NaTaN2 in I-42d
functional: HSE06+BSE
binding energy E<sub>bind</sub> of the lowest momentum-direct exciton: 0.381 eV
lowest optically allowed excitonic transition energy: 3.476 eV
refractive index n at 589 nm with electron-hole interaction: 2.581

MgLa2TiO6 in C2/m, -1.2% uniaxial strain along [001]
functional: HSE06+BSE
remark: doubtful
binding energy E<sub>bind</sub> of the lowest momentum-direct exciton: 0.749 eV
lowest optically allowed excitonic transition energy: 4.500 eV
refractive index n at 589 nm with electron-hole interaction: 2.279